First-principles data

When the (110) surface of Ni3Sn2Sb2 in C2/m (11.4 Å film) is calculated with PET-OMat-S (machine-learned potential), the E_surf is 0.84 J m⁻².

When a neutral Zr antisite on the Ti site (ZrTi) (next to 3 C and 3 N) in rhombohedral Zr2Ti2CN3 in R3m, #160 (32-atom supercell) is calculated with DFT (r2SCAN), the mean outward NN displacement Δr around the defect is 0.056 Å and the maximum change in position of a host atom is 0.060 Å.

When ThAlPt2 in Cmcm is calculated with DFT (PBEsol), the ΔEf is -1.01 eV atom⁻¹.

When the (11-20) facet of rhombohedral Cd3Zn2S3Se2 in R3m, #160 (t_film = 6.1 Å) is calculated with DFT-LDA, the computed energy band gap is 1.95 eV.

When the (100) facet of alpha-WP2 (t_film = 7.4 Å) is calculated with DFT (PBEsol), the average nearest-neighbor distance is 2.414 Å, the film thickness measured between the outermost atomic centers is 5.711 Å and the smallest interatomic separation is 2.266 Å.

We ran PW91 on the (100) facet of B11 TiCu (t_film = 7.8 Å) and found that its E_vac − EF is 3.02 eV.

When a sheet of MnCl3 in P3212 (2 layers) is calculated with rVV10 (remark: not the ground state), the cleaving energy is 0.23 J m⁻².

We ran SCAN on a 2D form of trigonal NbBiCl in P3m1, #156 (4 monolayers) (remark: doubtful) and found that its E_vac − EF is 4.02 eV.